Q: What does r2SCAN give for an intermetallic Zr4CoAg(1 1 0) slab (P4/mmm) (9.0 Å thick film)?
A: The net magnetization is 0.26 μB/atom.